Crystal; Space group; Method; Theoretical largest spacing between adjacent energy levels near the Fermi level [eV]; Theoretical HOMO-LUMO gap [eV]
trigonal silver fulminate (AgNCO); R-3; DD-RSH-CAM; 5.924; 5.924